Calculated properties

trigonal Co₂Si₆Ti [P3̄m1, No. 164] / RPA@r²SCAN / formation energy: -0.27 eV per atom
Zr2Nb2AlGa [I4mm] / r2SCAN / density: 6.710 g/cm³ / mean distance to the nearest neighbour: 2.793 Å / lattice constant a: 5.485 Å / lattice constant c: 30.60 Å
D022 Pt₃V [I4/mmm, No. 139], +1.5% biaxial strain in the (100) plane / PBEsol+DMFT / calculated band gap: 0.00 eV
trigonal Ni₂RuSi₄V₂ [P3m1, No. 156] / SCAN+rVV10 / net magnetic moment: 0.17 μB per atom